1. C$_{26}$H$_{8}$Cl$_{2}$F$_{14}$N$_{2}$O$_{4}$ (P$\bar{1}$): r2SCAN+D3(BJ) E$_{form}$ -0.76 eV/atom
2. Zn$_{3}$Hg$_{2}$S$_{4}$Se (I$\bar{4}$m2): PET-OMat-S (machine-learned potential) E$_{form}$ -0.52 eV/atom
3. Cd6Mg2Se5Te3 (P3m1): DFT-PBEsol E$_{form}$ -0.62 eV/atom
4. Zr$_{2}$NiGa$_{3}$ (R$\bar{3}$m): mBEEF (remark: doubtful: it includes the strain energy of another functional's geometry) E$_{form}$ -0.66 eV/atom